Computed values

r²SCAN+rVV10 predicts that Sc- and F-doped o-Hf₀.₅Zr₀.₅O₂ (Pca2₁), Sc on 6.25% of cation sites and F on 3.12% of anion sites (stress-free, one quasi-random Hf15Zr15Sc2O62F2 cell, uniform polarization reversal with the polar and spacer layers swapping roles) (remark: this method missed its lab check; another path to the same state is lower; real films switch at far lower fields) has an intrinsic coercive field from the path's steepest slope (forward) of 18.0 MV/cm and an intrinsic coercive field from the path's steepest slope (backward) of 13.4 MV/cm.
r²SCAN+rVV10 predicts that polar orthorhombic Hf₀.₅Zr₀.₅O₂ (space group 29) with a cation-site Ti fraction of 6.25% ((111) film at 0% biaxial strain, one quasi-random Hf15Zr15Ti2O64 cell, uniform polarization reversal through the tetragonal structure) (remark: this method missed its lab check; real films switch at far lower fields) has an intrinsic coercive field from the path's steepest slope (forward) of 12.3 MV/cm and an intrinsic coercive field from the path's steepest slope (backward) of 13.8 MV/cm.
r²SCAN+rVV10 gives the noncentrosymmetric orthorhombic Pca2₁ polymorph of ZrO₂ ((001) film at 0% biaxial strain, uniform polarization reversal with oxygen crossing the cation planes, through Pbcm) (remark: this method missed its lab check; real films switch at far lower fields) an intrinsic coercive field from the path's steepest slope (forward) of 13.9 MV/cm and an intrinsic coercive field from the path's steepest slope (backward) of 13.9 MV/cm.
DFT-PBEsol gives wurtzite Al0.75Sc0.25N with Si on 12.5% of the cation sites and compensating vacancies on 4.17% of the cation sites (stress-free, one quasi-random Al28Sc12Si6N48 cell, uniform polarization reversal through the layered hexagonal structure) (remark: the same calculation in r2SCAN+rVV10 missed its lab check; real films switch at far lower fields) an intrinsic coercive field from the path's steepest slope (forward) of 16.6 MV/cm and an intrinsic coercive field from the path's steepest slope (backward) of 17.2 MV/cm.
DFT-PBEsol predicts that polar orthorhombic (Pca21) ZrO2 with Y on 6.25% of the cation sites and compensating vacancies on 1.56% of the O sites ((001) film at -1% biaxial strain, one quasi-random Zr30Y2O63 cell, uniform polarization reversal with the polar and spacer layers swapping roles) (remark: the same calculation in r2SCAN+rVV10 missed its lab check; real films switch at far lower fields) has an intrinsic coercive field from the path's steepest slope (forward) of 7.3 MV/cm and an intrinsic coercive field from the path's steepest slope (backward) of 5.0 MV/cm.
DFT-PBEsol predicts that La/Ta co-substituted Pca2₁ Hf₀.₅Zr₀.₅O₂ (La on 12.5% of cation sites, Ta on 12.5% of cation sites) (stress-free, one quasi-random Hf12Zr12La4Ta4O64 cell, uniform polarization reversal with the polar and spacer layers swapping roles) (remark: the same calculation in r2SCAN+rVV10 missed its lab check; the polar phase is strongly distorted; the saddle didn't fully converge; real films switch at far lower fields) has an intrinsic coercive field from the path's steepest slope (forward) of 4.0 MV/cm and an intrinsic coercive field from the path's steepest slope (backward) of 7.2 MV/cm.
DFT (LDA) gives the noncentrosymmetric orthorhombic Pca2₁ polymorph of Hf₀.₂₅Zr₀.₇₅O₂ (stress-free, one quasi-random Zr24Hf8O64 cell, uniform polarization reversal with oxygen crossing the cation planes, through Pbcm) (remark: the same calculation in r2SCAN+rVV10 missed its lab check; real films switch at far lower fields) an intrinsic coercive field from the path's steepest slope (forward) of 15.2 MV/cm and an intrinsic coercive field from the path's steepest slope (backward) of 15.2 MV/cm.
r²SCAN+rVV10 predicts that La/Ta co-substituted Pca2₁ HfO₂ (La on 6.25% of cation sites, Ta on 6.25% of cation sites) (stress-free, one quasi-random Hf28La2Ta2O64 cell, uniform polarization reversal with oxygen crossing the cation planes, through Pbcm) (remark: this method missed its lab check; real films switch at far lower fields) has an intrinsic coercive field from the path's steepest slope (forward) of 17.5 MV/cm and an intrinsic coercive field from the path's steepest slope (backward) of 16.8 MV/cm.
DFT-PBEsol predicts that polar orthorhombic ZrO₂ (space group 29) with a cation-site Ce fraction of 6.25% ((001) film at +1% biaxial strain, one quasi-random Zr30Ce2O64 cell, uniform polarization reversal through the tetragonal structure) (remark: the same calculation in r2SCAN+rVV10 missed its lab check; real films switch at far lower fields) has an intrinsic coercive field from the path's steepest slope (forward) of 8.3 MV/cm and an intrinsic coercive field from the path's steepest slope (backward) of 8.2 MV/cm.
DFT (LDA) gives Pca2₁ Hf₀.₅Zr₀.₅O₂ with 6.25% Gd on cation sites, compensated by vacancies on 1.56% of O sites ((001) film at 0% biaxial strain, one quasi-random Hf15Zr15Gd2O63 cell, uniform polarization reversal with oxygen crossing the cation planes, through Pbcm) (remark: the same calculation in r2SCAN+rVV10 missed its lab check; real films switch at far lower fields) an intrinsic coercive field from the path's steepest slope (forward) of 17.6 MV/cm and an intrinsic coercive field from the path's steepest slope (backward) of 17.1 MV/cm.
r²SCAN+rVV10 gives lanthanum-doped wurtzite GaN (8.33% of cation sites) ((0001) film at 0% biaxial strain, one quasi-random Ga44La4N48 cell, uniform polarization reversal through the layered hexagonal structure) (remark: this method missed its lab check; real films switch at far lower fields) an intrinsic coercive field from the path's steepest slope (forward) of 42.4 MV/cm and an intrinsic coercive field from the path's steepest slope (backward) of 40.7 MV/cm.
DFT-PBEsol gives wurtzite AlN with Ca on 25% of the cation sites and Zr on 25% of the cation sites (stress-free, one quasi-random Al24Ca12Zr12N48 cell, uniform polarization reversal through the layered hexagonal structure) (remark: the same calculation in r2SCAN+rVV10 missed its lab check; real films switch at far lower fields) an intrinsic coercive field from the path's steepest slope (forward) of 9.4 MV/cm and an intrinsic coercive field from the path's steepest slope (backward) of 9.4 MV/cm.
r²SCAN+rVV10 predicts that polar orthorhombic (Pca21) Hf0.5Zr0.5O2 with Al on 3.12% of the cation sites and F on 1.56% of the anion sites (stress-free, one quasi-random Zr16Hf15AlO63F cell, uniform polarization reversal with oxygen crossing the cation planes, through Pbcm) (remark: this method missed its lab check; real films switch at far lower fields) has an intrinsic coercive field from the path's steepest slope (forward) of 13.5 MV/cm and an intrinsic coercive field from the path's steepest slope (backward) of 13.4 MV/cm.
DFT-PBEsol predicts that polar orthorhombic HfO₂ (space group 29) with a cation-site Ce fraction of 6.25% ((111) film at +1% biaxial strain, one quasi-random Hf30Ce2O64 cell, uniform polarization reversal with oxygen crossing the cation planes, through Pbcm) (remark: the same calculation in r2SCAN+rVV10 missed its lab check; real films switch at far lower fields) has an intrinsic coercive field from the path's steepest slope (forward) of 17.9 MV/cm and an intrinsic coercive field from the path's steepest slope (backward) of 18.1 MV/cm.
DFT-PBEsol predicts that Hf₀.₅Zr₀.₅O₂ (polar orthorhombic, Pca2_1) co-doped with Gd on 3.12% and Sc on 3.12% of cation sites, with charge-compensating vacancies on 1.56% of the O sublattice (stress-free, one quasi-random Hf15Zr15GdScO63 cell, uniform polarization reversal with the polar and spacer layers swapping roles) (remark: the same calculation in r2SCAN+rVV10 missed its lab check; another path to the same state is lower; real films switch at far lower fields) has an intrinsic coercive field from the path's steepest slope (forward) of 15.8 MV/cm and an intrinsic coercive field from the path's steepest slope (backward) of 13.0 MV/cm.
DFT (LDA) gives Pca2₁ Hf₀.₅Zr₀.₅O₂ with 6.25% Sc on cation sites, compensated by vacancies on 1.56% of O sites ((111) film at -2% biaxial strain, one quasi-random Hf15Zr15Sc2O63 cell, uniform polarization reversal with the polar and spacer layers swapping roles) (remark: the same calculation in r2SCAN+rVV10 missed its lab check; real films switch at far lower fields) an intrinsic coercive field from the path's steepest slope (forward) of 9.7 MV/cm and an intrinsic coercive field from the path's steepest slope (backward) of 8.3 MV/cm.
DFT (LDA) gives polar orthorhombic (Pca21) HfO2 with Al on 6.25% of the cation sites and compensating vacancies on 1.56% of the O sites, with the dopants filling adjacent cation planes in turn, normal to the polar phase's c axis (stress-free, Hf30Al2O63 cell, uniform polarization reversal through the tetragonal structure) (remark: the same calculation in r2SCAN+rVV10 missed its lab check; the tetragonal structure is distorted; real films switch at far lower fields) an intrinsic coercive field from the path's steepest slope (forward) of 16.4 MV/cm and an intrinsic coercive field from the path's steepest slope (backward) of 10.0 MV/cm.
r²SCAN+rVV10 predicts that ZrO₂ in the polar orthorhombic Pca2_1 structure with La replacing 6.25% of the cations and O vacancies on 1.56% (compensating) and 1.56% (uncompensated) of the O sites (stress-free, one quasi-random Zr30La2O62 cell, uniform polarization reversal with oxygen crossing the cation planes, through Pbcm) (remark: this method missed its lab check; an electronic state is unsure; real films switch at far lower fields) has an intrinsic coercive field from the path's steepest slope (forward) of 13.5 MV/cm and an intrinsic coercive field from the path's steepest slope (backward) of 13.2 MV/cm.
DFT-PBEsol gives polar orthorhombic (Pca21) Hf0.5Zr0.5O2 with Al on 6.25% of the cation sites and compensating vacancies on 1.56% of the O sites (stress-free, one quasi-random Hf15Zr15Al2O63 cell, uniform polarization reversal through the tetragonal structure) (remark: the same calculation in r2SCAN+rVV10 missed its lab check; the tetragonal structure is distorted; real films switch at far lower fields) an intrinsic coercive field from the path's steepest slope (forward) of 9.5 MV/cm and an intrinsic coercive field from the path's steepest slope (backward) of 5.8 MV/cm.
r²SCAN+rVV10 predicts that Sc/Ta co-substituted Pca2₁ ZrO₂ (Sc on 6.25% of cation sites, Ta on 6.25% of cation sites) (stress-free, one quasi-random Zr28Sc2Ta2O64 cell, uniform polarization reversal with the polar and spacer layers swapping roles) (remark: this method missed its lab check; another path to the same state is lower; real films switch at far lower fields) has an intrinsic coercive field from the path's steepest slope (forward) of 15.0 MV/cm and an intrinsic coercive field from the path's steepest slope (backward) of 14.3 MV/cm.
DFT-PBEsol gives Pca2₁ Hf₀.₅Zr₀.₅O₂ with 3.12% Zn on cation sites, compensated by vacancies on 1.56% of O sites (stress-free, one quasi-random Zr16Hf15ZnO63 cell, uniform polarization reversal through the tetragonal structure) (remark: the same calculation in r2SCAN+rVV10 missed its lab check; real films switch at far lower fields) an intrinsic coercive field from the path's steepest slope (forward) of 10.5 MV/cm and an intrinsic coercive field from the path's steepest slope (backward) of 9.9 MV/cm.
r²SCAN+rVV10 predicts that the noncentrosymmetric orthorhombic Pca2₁ polymorph of HfO₂ ((111) film at -2% biaxial strain, uniform polarization reversal with oxygen crossing the cation planes, through Pbcm) (remark: this method missed its lab check; real films switch at far lower fields) has an intrinsic coercive field from the path's steepest slope (forward) of 16.5 MV/cm and an intrinsic coercive field from the path's steepest slope (backward) of 16.5 MV/cm.
DFT (LDA) predicts that (Zn, Ta)-codoped w-GaN with Zn on 33.3% and Ta on 16.7% of cation sites (stress-free, one quasi-random Ga24Zn16Ta8N48 cell, uniform polarization reversal through the layered hexagonal structure) (remark: the same calculation in r2SCAN+rVV10 missed its lab check; real films switch at far lower fields) has an intrinsic coercive field from the path's steepest slope (forward) of 16.3 MV/cm and an intrinsic coercive field from the path's steepest slope (backward) of 19.7 MV/cm.
r²SCAN+rVV10 predicts that polar orthorhombic ZrO₂ (space group 29) with a cation-site Ti fraction of 3.12% (stress-free, one quasi-random Zr31TiO64 cell, uniform polarization reversal through the tetragonal structure) (remark: this method missed its lab check; real films switch at far lower fields) has an intrinsic coercive field from the path's steepest slope (forward) of 10.0 MV/cm and an intrinsic coercive field from the path's steepest slope (backward) of 10.0 MV/cm.